Calculations on the (110) surface of Zr4NO (space group I41md) (5.4 Å film) with r²SCAN yield a work function of 3.52 eV. With LDA, we obtain for MgSe₂(010) (space group C2/m) (8.9 Å thick film) (remark: doubtful: the gap is so narrow that the bands may be crossed or inverted) a computed band gap E_g of 0.11 eV. Calculations on Y₃GeTe₂(11-20) (space group P-3m1) (8.5 Å thick film) with r²SCAN yield a density of states N(E) averaged over approximately E_F ± 0.2 eV of 0.487 states/eV per atom. With LDA, we obtain for the Ge_As defect (site 2 of 3) in In₆PAs₅ (space group R3) (substituted fraction x = 1/20) (remark: doubtful: it includes the strain energy of another functional's geometry) a substitution energy of 1.18 eV. Calculations on the Oᵢ× defect in La₂Y₂Sn₂O (space group I4/mmm) (pure-element reservoirs, 35-atom supercell) with HSE (remark: doubtful: it includes the strain energy of another functional's geometry) yield an E_f of -4.70 eV. With r²SCAN, we obtain for Ag₄Cd₂SnPbTe₈ (space group Amm2) a crystal density of 6.052 g cm⁻³, an avg. NN distance r_NN of 2.789 Å, a unit-cell edge length a of 9.186 Å, a unit cell dimension b of 9.186 Å, a length of lattice vector c of 13.03 Å and an average distance d_avg from Sn to the 4 nearest atoms of 2.806 Å. With HSE, we obtain for the (101) surface of Mg4ZrAg5 (space group P4/mmm) (12.4 Å film) (remark: doubtful) a density of states N(E) averaged over approximately E_F ± 0.2 eV of 0.382 states/eV per atom. With r²SCAN, we obtain for Pd₅Se(010) (space group C2/m) (8.7 Å thick film) an avg. NN distance r_NN of 2.525 Å, a film thickness measured between the outermost atomic centers of 6.713 Å and a separation of the closest pair of atoms of 2.449 Å. Calculations on La2Y2BiSb (space group Imma) with r2SCAN+D3(BJ)+SOC yield a density of states N(E) averaged over approximately E_F ± 0.4 eV of 0.895 states/eV per atom and an alloy formation enthalpy from the P4/nmm parent compounds LaYBi and LaYSb of 1.731 meV/atom. With HSEsol+SOC, we obtain for SrReO₃(110) (space group C2/m) (15.6 Å thick film) (remark: doubtful: it includes the strain energy of another functional's geometry) a surface energy σ of 0.82 J/m2. Calculations on CaHfS₃(100) (space group Pnma) (3.5 Å thick film) with HSEsol yield a computed E_g (direct) of 1.342 eV. With CAM-B3LYP, we obtain for the Te_Ti× defect in CsTiTe₂ (space group C2/c) (32 atoms per supercell) a computed maximum bandgap in the neighbourhood of the Fermi energy of 4.131 eV, a computed occupied-unoccupied gap of 4.131 eV, a total spin moment m_s of the cell of 4 μ_B and a maximum atom-resolved spin moment of 0.970 μ_B. Calculations on RhTeS₂ (space group R-3m) with GGA-PBEsol yield a density of states N(E) averaged over approximately E_F ± 0.2 eV of 0.307 states/eV per atom, an avg. Fermi velocity v_F of 6.090 10⁵ m/s, a single-crystal elastic constant C11 of 116.9 GPa, a single-crystal elastic constant C12 of 92.79 GPa, a single-crystal elastic constant C13 of 64.68 GPa and a single-crystal elastic constant C33 of 227.6 GPa. With r2SCAN+rVV10, we obtain for Sc₄Co₂Au (space group R-3m) a density of states N(E) averaged over approximately E_F ± 0.2 eV of 0.472 states/eV per atom. Calculations on RbKMn₂Cl₆ (space group Cmmm) with LDA yield a maximum atom-resolved spin moment of 4.436 μ_B. Calculations on ordered Zn₀.₂Cd₀.₈S (space group I-4) with HSE yield a formation enthalpy of -0.78 eV/atom. Calculations on Ti4GaC2As (space group P-6m2) with r²SCAN yield a unit-cell edge length a of 3.133 Å, a length of lattice vector c of 12.67 Å, a crystal density of 5.553 g cm⁻³, an avg. NN distance r_NN of 2.280 Å and a separation of the closest pair of atoms of 2.127 Å. With LDA, we obtain for Pt3TiNi2Al9 (space group R3) a V/N of 15.3 Å^3/atom. Calculations on Sc₃RhNi₂Si₃ (space group Amm2) with r²SCAN yield a density of states N(E) averaged over approximately E_F ± 0.4 eV of 0.475 states/eV per atom. With GGA-PBEsol, we obtain for Mn₂Fe₂PdNi₃ (space group P4/mmm) a transverse wave speed c_T in a polycrystalline solid of 3.005 km s⁻¹ and a Θ_D (elastic) of 438.3 K. Calculations on the Co_Ir× defect (site 1 of 3) in Mo₂Ir₃Co₃ (space group Pm) (32 atoms per supercell) with optPBE-vdW yield a density of states N(E) averaged over approximately E_F ± 0.4 eV of 0.884 states/eV per atom, a spin polarization around the Fermi energy of 2.58 %, a total spin moment m_s of the cell of 6.461 μ_B and a maximum atom-resolved spin moment of 0.834 μ_B. With r²SCAN, we obtain for Cs₂AlH₄F (space group P4/mmm) an average electron effective mass of 0.55 m₀. Calculations on a thin film exposing the (010) face of Ag₅Cu (approximately 8 Å in thickness, {11-20}-oriented in the parent hexagonal frame, zinc in place of the outermost silver) with GGA-PBEsol yield a density of states N(E) averaged over approximately E_F ± 0.2 eV of 0.362 states/eV per atom. With LDA, we obtain for Mn₃Ga₂Al₂(100) (space group C2/m) (4.0 Å thick film) a work function of 4.44 eV. With MS-B86bl, we obtain for the V_In× defect (site 1 of 6) in In₆P₂AsSb₃ (space group Pmm2) (pure-element reservoirs, 24-atom supercell) (remark: doubtful: it includes the strain energy of another functional's geometry) an E_f of 3.85 eV. With LDA, we obtain for a thin film exposing the (101) face of PtTe (ca. 14 Å thick) a computed band gap E_g of 0.00 eV. Calculations on a 2D sheet of MoSeTe (space group P6₃mc) (1 monolayer) with r2SCAN+D3(BJ) yield a cleaving energy of 0.47 J/m2. Calculations on a neutral Hf vacancy in HfPt6Ag (space group P4/mmm) (32-atom cell) with AM05 yield a density of states N(E) averaged over approximately E_F ± 0.4 eV of 0.876 states/eV per atom. With HSE, we obtain for CaRhBi(010) (space group Pnma) (7.0 Å thick film) a work function of 3.73 eV. With GW (G0W0 from PBEsol), we obtain for the Pb_Sn× defect in Sr₂PbSnO₆ (space group P2₁/c) (40 atoms per supercell) a computed maximum bandgap in the neighbourhood of the Fermi energy of 1.948 eV and a computed occupied-unoccupied gap of 1.948 eV. With r2SCAN+rVV10, we obtain for the Ga_Au defect in Ni₃AuO (space group Pm-3m) (substituted fraction x = 1/7) a density of states N(E) averaged over approximately E_F ± 0.4 eV of 0.965 states/eV per atom. Calculations on a neutral N interstitial in WRh3 (space group C2/m) (32-atom cell) with HSE yield a density of states N(E) averaged over approximately E_F ± 0.4 eV of 0.540 states/eV per atom.